Computed values

Compound & Symmetry & lab value & Theory & Remark & Formation energy from the elements [eV per atom] \\
\hline
ZrAlC2 & P4/mmm, No. 123 & - & HSE06 & doubtful: it includes the strain energy of another functional's geometry & 0.02 \\
Cs6H4IBr & C2/m & - & PBEsol & - & -0.71 \\
LaGe & Pnma, No. 62 & - & LDA & doubtful: it includes the strain energy of another functional's geometry & -0.84 \\
AsSeCl & P63mc, No. 186 & - & rev-vdW-DF2 & - & -0.46 \\
CdIn2SnN4 & I-42m, No. 121 & - & PBEsol & - & 0.08 \\
Sn2SSeTe2 & C2, No. 5 & - & r2SCAN & doubtful: it includes the strain energy of another functional's geometry & -0.23 \\
ZnSiAs2 & Pna21, No. 33 & ZnSiAs2 (I-42d): formation enthalpy = -92.9 kJ/mol & PBEsol & - & -0.16 \\
HfS2Br2 & P-1, No. 2 & - & r²SCAN+D3(BJ) & - & -1.49 \\
TiNbMoIr & F-43m & - & RPA@PBEsol & doubtful: it includes the strain energy of another functional's geometry & -0.54 \\
HgTl2PbCl4 & C2/m & - & SOGGA & - & -0.85 \\
MoP & P-6m2 & - & r2SCAN & - & -0.70 \\
LaSF & R-3m, No. 166 & - & r2SCAN & - & -3.37 \\
CsAgSeF6 & P312, No. 149 & - & r2SCAN & - & -1.91 \\
HfLu2Au & P4/mmm, No. 123 & - & r2SCAN & - & -0.39 \\
Zn2NiSi & P63/mmc, No. 194 & - & PBEsol & - & -0.24 \\
Mo6B3C & Amm2, No. 38 & - & r2SCAN & - & -0.20 \\
IrRh7 & Fm-3m & - & r²SCAN+rVV10 & - & -0.01 \\
HfTa3Rh4 & Cm, No. 8 & - & optB88-vdW & doubtful: it includes the strain energy of another functional's geometry & -0.53 \\
Pt3CdAg & P2/m, No. 10 & - & r2SCAN & - & -0.16 \\
BaSr3Ag4Se6 & Cm & - & r2SCAN & - & -1.39 \\
HfTi3C2 & Pm, No. 6 & - & PBEsol & - & -0.69 \\
AuGaS2 & R-3m, No. 166 & - & WC & - & -0.39 \\
NaGeP & R3m, No. 160 & - & PET-OMat-S (machine-learned potential) & - & -0.30 \\
Hg3As2Cl2 & P-1, No. 2 & - & LDA & - & -0.34 \\
InSbTeO6 & P312, No. 149 & - & r2SCAN & - & -1.18 \\
AgTaNbMo3 & Cmm2, No. 35 & - & HSE06 & - & 0.15 \\
CaCO3 & Imm2 & CaCO3 (calcite, R-3c): formation enthalpy = -1206.9 kJ/mol (298 K) & r2SCAN & - & -2.41 \\
In3AlP3Sb & Cm, No. 8 & - & PET-OMat-S+D3(BJ) (machine-learned potential) & - & -0.18 \\
CsKNb2O6 & R3m, No. 160 & - & r²SCAN+D3(BJ)-ATM & - & -2.67 \\
NaLi5Br2I4 & Cmmm, No. 65 & - & r2SCAN & - & -1.60 \\
TiMo2Al & Ama2, No. 40 & - & HSE06 & doubtful: it includes the strain energy of another functional's geometry & -0.25 \\
TiNbAl6 & C2/m, No. 12 & - & r2SCAN & - & -0.46 \\